Computed values

formula & space group & method & E$_f$ [eV/atom] \\
\hline
AlGaSb2 & Pmn21 & DFT (PBE) & -0.2 \\